First-principles data

- (0001) Ru4Rh3 surface in P63/m, 4.3 Å film: DFT (LDA) (remark: doubtful: it includes the strain energy of another functional's geometry) specific surface energy 3.03 J/m^2
- SrZnOTe in P63mc, neutral vacancy on the Sr sublattice (VSr), 32-atom cell: DFT (PBEsol) calculated width of the largest electronic gap close to E_F 2.091 eV, calculated energy of the lowest unoccupied state relative to the highest occupied state 0.000 eV
- In2Au2Sn in P-3m1, Cu-on-Au substitution (CuAu), 1 in 12: DFT (PBEsol) substitution energy E_sub 0.66 eV
- In2Ti2O7 in C2/m, (110) surface, 5.2 Å film: DFT (PBEsol) ionisation energy 7.11 eV
- LuBiO3 in Pnma, (100) surface, 12.2 Å film: DFT (r2SCAN) specific surface energy 0.97 J/m^2
- (001) WMo2Si6 surface in Fmmm, 13.6 Å film: hybrid DFT (HSE06) density of states N(E) averaged over approximately E_F ± 0.2 eV 0.187 states/eV per atom
- In3Se2S in C2/m, neutral Se-on-S antisite, 36-atom cell, from the pure elements: HSE06+D3(BJ) (remark: doubtful: it includes the strain energy of another functional's geometry) defect formation energy 0.14 eV
- (110) HfPd2Cu surface in P4/mmm, 9.4 Å film: DFT (PBEsol) specific surface energy 1.58 J/m^2
- Ba3Ca3As2P4 in P-62m, Lu-on-Ba substitution (LuBa), 16.7% Lu: hybrid DFT (HSE06) calculated energy of the lowest unoccupied state relative to the highest occupied state 0.000 eV
- (010) Ir2Si surface in Pnma, 4.0 Å film: DFT (PBEsol) specific surface energy 2.55 J/m^2
- CoSb2O3Br2, F-on-O substitution (FO) (site 2 of 2) in a sheet, 1 in 12: hybrid DFT (HSE06) (remark: not the ground state) ionisation energy 4.32 eV
- AuN2Te in P-1: PET-OMat-S+D3(BJ) (machine-learned potential) bulk modulus 9 GPa
- (110) Mg2ScZn surface in P4mm, 17.8 Å film: DFT (LDA) density of states N(E) averaged over approximately E_F ± 0.2 eV 0.780 states/eV per atom
- ScZrZn2, (010) surface slab, about 14 Å thick ({110} on the underlying cubic axes), with Y for the outermost Sc: DFT (PBEsol) density of states N(E) averaged over approximately E_F ± 0.2 eV 0.854 states/eV per atom
- Na4TlI5 in Immm: hybrid DFT (HSE06) calculated band gap 3.83 eV
- (010) TiRu6Si5 surface in Cmmm, 18.7 Å film: r2SCAN+SOC density of states N(E) averaged over approximately E_F ± 0.2 eV 0.259 states/eV per atom